Simulation summary

When LiCl$_5$ [No. 8] is calculated with r2SCAN+rVV10 shifted to the HSE06 gap, the static refractive index n(0) is 1.88, the ε$_{inf}$ is 3.54, the refractive index at 589 nm is 1.96, the birefringence in the long-wavelength limit is 0.727, the optical anisotropy Δn (589 nm) is 0.870 and the direct-transition absorption onset at α = 1 × 10⁴ cm⁻¹ is 3.86 eV.
We ran r2SCAN+U shifted to the HSE06 gap on PdFe$_2$MgO$_6$ [No. 146] and found that its static refractive index n(0) is 2.57, its ε$_{inf}$ is 6.62, its refractive index at 589 nm is 2.85, its birefringence in the long-wavelength limit is 0.013, its optical anisotropy Δn (589 nm) is 0.018 and its Abbe number is 5.3.
We ran r2SCAN+rVV10 shifted to the HSE06 gap on PrLaCs$_2$S$_4$ [No. 10] and found that its static refractive index n(0) is 2.16, its ε$_{inf}$ is 4.65, its refractive index at 589 nm is 2.26, its birefringence in the long-wavelength limit is 0.079, its optical anisotropy Δn (589 nm) is 0.100 and its Abbe number is 14.
When Rb4PuO5 [I4] is calculated with r2SCAN shifted to the HSE06 gap, the static refractive index n(0) is 1.79, the ε$_{inf}$ is 3.21, the refractive index at 589 nm is 1.83, the birefringence in the long-wavelength limit is 0.094, the optical anisotropy Δn (589 nm) is 0.096 and the Abbe number is 24.
We ran r2SCAN+rVV10 shifted to the HSE06 gap on Al$_2$MgSe$_4$ [No. 82] and found that its static refractive index n(0) is 2.26, its ε$_{inf}$ is 5.13, its refractive index at 589 nm is 2.36, its birefringence in the long-wavelength limit is 0.008, its optical anisotropy Δn (589 nm) is 0.013 and its Abbe number is 18.
We ran r2SCAN shifted to the HSE06 gap on Cu$_3$(CO$_3$)$_2$(OH)$_2$ [No. 14] and found that its static refractive index n(0) is 1.78, its ε$_{inf}$ is 3.15, its refractive index at 589 nm is 1.82, its birefringence in the long-wavelength limit is 0.083, its optical anisotropy Δn (589 nm) is 0.086 and its Abbe number is 24. Experiment gives it a refractive index of 1.758 (azurite, at 589 nm) and a size of the birefringence of 0.11 (azurite, at 589 nm).
When titanous fluoride [No. 65] is calculated with r2SCAN+U shifted to the HSE06 gap, the static refractive index n(0) is 1.49, the ε$_{inf}$ is 2.22, the refractive index at 589 nm is 1.51, the birefringence in the long-wavelength limit is 0.007, the optical anisotropy Δn (589 nm) is 0.011 and the direct-transition absorption onset at α = 1 × 10⁴ cm⁻¹ is 3.02 eV.
When Bi3(TeO6)(BO3) [P63] is calculated with r2SCAN shifted to the HSE06 gap, the static refractive index n(0) is 2.14, the ε$_{inf}$ is 4.59, the refractive index at 589 nm is 2.21, the birefringence in the long-wavelength limit is 0.010, the optical anisotropy Δn (589 nm) is 0.016 and the Abbe number is 23.